Simulation summary

## α-cristobalite SiO2(101) with 4.9 single silanols per nm², reaction O-SiH2(NHtBu)* → O-SiH2(NH2)* + Me2C=CH2 (alkene elimination; following O-H* + SiH2(NHtBu)2 → O-SiH2(NHtBu)* + tBuNH2; the grafted Si is bonded to one O of the surface), 1.63 nm² cell
r2SCAN+rVV10 results
length of the new O-H bond in the product: 1.00 Å
length of the new N-H bond in the product: 1.02 Å